Simulation summary

I4/mmm BaO2(001) on P63mc PbI2(0001) | r2SCAN+rVV10 | work of separation 0.272 J/m² | shortest distance across 3.42 Å | interface dipole -0.110 eV
P2₁2₁2₁ As₂O₅(101)/Fd3̄m C(111) interface | r2SCAN+rVV10 | shortest distance across 1.38 Å
I4̄2m Cu₂CdSiTe₄(110)/F4̄3m BAs(110) interface | r2SCAN+rVV10 | work of separation 0.763 J/m² | shortest distance across 2.13 Å | interface dipole -0.0883 eV
Im3̄m Na(111)/P6₃/mmc Hf₃Al₃C₅(0001) interface, coincidence cell 2 | r2SCAN+rVV10 | work of separation 1.11 J/m² | shortest distance across 3.01 Å | contact potential -0.645 eV
LiCu2Sn in P63/mmc, compare: mixture | PBEsol against the same mixture relaxed again | energy in PBEsol above the mixture of its competing phases 2 meV per atom
I4̄2d AgAlTe₂(101) deposited on R3̄m Ca₂PI(0001) | r2SCAN+rVV10 with HSE06 band edges | valence offset (film less substrate) 0.332 eV | conduction offset (film less substrate) -0.0305 eV
P3̄m1 PtS₂(0001) deposited on R3̄m RbHoO₂(0001) | r2SCAN+rVV10 with HSE06 band edges (remark: 4f levels left out) | valence offset (film less substrate) -0.194 eV | conduction offset (film less substrate) -4.06 eV
GeNbTe₆ in C2/m, no. 12 | r2SCAN | volume 31.0 Å³/atom
P6̄m2 LiPd(101̄0)/Im3̄m W(100) interface, coincidence cell 3 | r2SCAN+rVV10 | work of separation 3.83 J/m² | shortest distance across 2.64 Å | contact potential 0.0111 eV
F4̄3m BeTe(110)/Pnma LaInO₃(100) interface | r2SCAN+rVV10 | work of separation 1.77 J/m² | shortest distance across 1.48 Å | interface dipole 0.744 eV
Imm2 Cu₂GeTe₃(010) on top of Fm3̄m KH(100) | r2SCAN+rVV10 with HSE06 band edges (remark: this method failed a lab check: a barrier's change between two metals on one substrate) | electron barrier 3.00 eV | hole barrier 1.51 eV
Pnma ZrGe(010)/Cmcm TlI(010) interface | r2SCAN+rVV10 | shortest distance across 2.99 Å | interface dipole 0.240 eV
I4₁/amd Sn(100)/Fd3̄m NdMg₂(100) interface | r2SCAN+rVV10 | work of separation 2.08 J/m² | shortest distance across 2.95 Å | contact potential 0.971 eV
P4₁2₁2 Ti₅Si₄(100)/R3̄m NaErS₂(0001) interface | r2SCAN+rVV10 (remark: this method failed a lab check: work of separation) | work of separation 0.796 J/m²
Pmn21 Te2SO7(010) on P63/mmc SrAgP(10-14), fit 2 | r2SCAN+rVV10 | work of separation 1.13 J/m² | shortest distance across 2.44 Å | interface dipole 3.25 eV
P3̄m1 Ta₂C(0001)/P6₃mc AlN(0001)A interface, coincidence cell 2 | r2SCAN+rVV10 (remark: this method failed a lab check: work of separation) | work of separation 4.64 J/m²
Fm3̄m Pt(111)/Pm3̄m PrMg(111) interface | r2SCAN+rVV10 | work of separation 4.19 J/m² | shortest distance across 2.71 Å | contact potential 3.36 eV
P6̄2m CaAgP(101̄0)/P4mm BaTiO₃(100) interface | r2SCAN+rVV10 | work of separation 1.81 J/m² | shortest distance across 2.29 Å | interface dipole -1.61 eV
I4/mcm W₅Si₃(110)/Pbam Bi₂Al₄O₉(010) interface | r2SCAN+rVV10 | shortest distance across 1.75 Å | interface dipole 0.608 eV
Aea2 Si₂CN₄(100)/F4̄3m BAs(110) interface | r2SCAN+rVV10 | work of separation 1.32 J/m² | shortest distance across 1.57 Å | interface dipole -0.205 eV
P3̄m1 MgBr₂(0001) deposited on I4̄2d CuGaS₂(110) | r2SCAN+rVV10 with HSE06 band edges | valence offset (film less substrate) -1.80 eV | conduction offset (film less substrate) 1.47 eV
LiNpSb2 in P4/nmm | r2SCAN | energy of formation -0.82 eV/atom
I4₁/amd Mo₂N(001)/I4/mmm Ba₂SnO₄(001) interface | r2SCAN+rVV10 | shortest distance across 2.35 Å | interface dipole 2.94 eV
P2/c InTaO₄(111̄)/P2₁/c TaON(111) interface, coincidence cell 2 | r2SCAN+rVV10 | work of separation 2.60 J/m² | shortest distance across 1.99 Å | interface dipole 0.0474 eV
I4/mcm CuAl₂(101)/I4/mmm K₂HgO₂(001) interface, coincidence cell 2 | r2SCAN+rVV10 (remark: this method failed a lab check: work of separation) | work of separation 0.490 J/m²
P4₂/mnm GeO₂(100) deposited on P4₂/mnm TiO₂(100) | r2SCAN+rVV10 with HSE06 band edges | valence offset (film less substrate) -0.181 eV | conduction offset (film less substrate) 0.194 eV
Fm-3m Pd(111) on I222 Ag2BaSnSe4(010) | r2SCAN+rVV10 | shortest distance across 2.38 Å | interface dipole 0.233 eV
Fm3̄m ThGe(100)/I4/m Nb₅Te₄(110) interface, coincidence cell 2 | r2SCAN+rVV10 | work of separation 1.02 J/m² | shortest distance across 2.90 Å | contact potential -0.0666 eV
Cmcm NiB(110) on Pmc21 AlInN2(100) [wurtzite (11-20)] | r2SCAN+rVV10 (remark: this method failed a lab check: work of separation) | work of separation 2.05 J/m²
Y₃BiO₇ in Cmcm, no. 63 | r2SCAN | smallest cell that fits Si(001) within 2% 148 Å² | strain at the best simple match to Si(001) 2.4 %
P6̄m2 LiPd(0001)/Cmce KO(111) interface, coincidence cell 2 | r2SCAN+rVV10 | shortest distance across 3.08 Å | interface dipole 3.08 eV
P4₁2₁2 SiO₂(100) deposited on F4̄3m GaAs(110) | r2SCAN+rVV10 with HSE06 band edges | valence offset (film less substrate) -3.47 eV | conduction offset (film less substrate) 2.78 eV